At the r2SCAN on HSE06 geometries level, the (Cl_O–Ta_Zr) defect complex in monoclinic ZrO2 in P21/c, monoclinic (q = 0, S = 1, 3-coordinate O site, mean O–Zr distance 2.09 Å, near-C1 symmetry) shows a N↑ − N↓ summed over all Cl atoms of 0.06 electrons, a N↑ − N↓ summed over all O atoms of 0.49 electrons, a N↑ − N↓ summed over all Ta atoms of 1.13 electrons and a N↑ − N↓ summed over all Zr atoms of 0.32 electrons.